PET-MAD-S 1.6 (machine-learned potential) gives FrAg$_{2}$CuS$_{2}$ (space group C2/m) (remark: doubtful: it relaxed to a cell whose proportions differ from the given one's by over 8%) a lowest q = 0 optical phonon frequency ν$_{opt}$ (minus sign if imaginary) of 41.05 cm-1.

DFT (PBEsol) predicts that Al$_{2}$B$_{3}$As$_{3}$Sb$_{2}$ (space group Imm2) (under uniaxial strain of +3% in the [010] direction) has a mean atomic volume of 19.0 Å³ per atom.

DFT (r2SCAN) predicts that Hf2FeCo3 (space group P63/mmc) has a formation energy per atom of -0.28 eV/atom.

WC gives HfTiMo$_{2}$N$_{2}$ (space group Pm) (+6.75% shear, axes [001] and [010]) a D(E) averaged from about 0.2 eV below to about 0.2 eV above E$_{F}$ of 0.471 states/eV per atom.

hybrid DFT (HSE06) gives SbAs$_{3}$Te$_{6}$ (space group P2$_{1}$/m) (+1.2% (001) biaxial strain) a mean atomic volume of 32.4 Å³ per atom.

AM05 predicts that LiYRhSb (space group F-43m) has an incompressibility of 106 GPa.

DFT (r2SCAN) gives BaPbSn$_{2}$O$_{6}$ (space group P4/mmm) (remark: doubtful) a directionally averaged hole effective mass (harmonic mean) of 1.448 m_e.

GLLB-SC gives Sn2Pb2GeSTe4 (space group Imm2) (-0.5% biaxial strain in the (001) plane) a theoretical smallest direct gap of 1.114 eV.